{"formula": "Ni2GeSi", "sg": "P21", "case": "(100) surface, 4.6 Å film", "xc": "DFT (PBEsol)", "E_vac − E_F [eV]": 4.67}
{"formula": "NiAs-type SnAu", "case": "(10-10) surface, film thickness 7.6 Å", "xc": "r2SCAN meta-GGA", "E_vac − E_F [eV]": 4.33}
{"formula": "zinc-blende ZnS", "sg": "#216", "observed": "band gap 3.6 eV (sphalerite, at Γ)", "xc": "DFT (PBEsol)", "computed band gap [eV]": 2.16}
{"formula": "α-quartz germanium dioxide", "sg": "#152", "observed": "a = 4.972, c = 5.684 Å (trigonal, C8 type)", "xc": "DFT (PBE)", "unit cell dimension a [angstrom]": 5.086, "c-axis lattice parameter [angstrom]": 5.787}
{"formula": "InBGaAl2P5", "sg": "#160", "xc": "r²SCAN+rVV10", "remark": "doubtful: it includes the strain energy of another functional's geometry", "formation energy per atom [eV atom⁻¹]": -0.35}
{"formula": "zirconium titanate", "sg": "#119", "case": "(100) surface, film thickness 5.8 Å", "xc": "HSE06 hybrid DFT", "E_vac − E_CBM [eV]": 3.38}
{"formula": "AlAg2Sc", "sg": "#225", "case": "neutral Al vacancy (V_Al), relative to the pure elements, supercell of 32 atoms", "xc": "DFT (PBE)", "remark": "doubtful: it includes the strain energy of another functional's geometry", "energy of formation [eV]": 2.03}
{"formula": "AlZnMn2", "sg": "#123", "xc": "DFT (PBEsol)", "formation energy per atom [eV atom⁻¹]": -0.06}
{"formula": "tantalum carbide", "case": "(11-20) surface slab, thickness ≈ 11 Å", "xc": "DFT (PBEsol)", "unit cell dimension a [angstrom]": 2.860, "unit-cell edge length b [angstrom]": 5.236, "average nearest-neighbor distance [angstrom]": 2.170, "distance between the outermost atomic planes [angstrom]": 8.813}
{"formula": "NiTaSi", "sg": "#216", "case": "(110) surface, film thickness 6.0 Å", "xc": "DFT (PBEsol)", "surface energy [J/m²]": 2.19}
{"formula": "TaNbSi", "case": "(11-20) film, about 8 Å thick", "xc": "DFT (PBE)", "unit cell dimension a [angstrom]": 5.458, "unit-cell edge length b [angstrom]": 5.811, "average nearest-neighbor distance [angstrom]": 2.508, "distance between the outermost atomic planes [angstrom]": 7.417}
{"formula": "GaPdLi2", "sg": "#216", "case": "(110) surface, film thickness 8.5 Å", "xc": "DFT (PBEsol)", "surface energy [J/m²]": 1.07}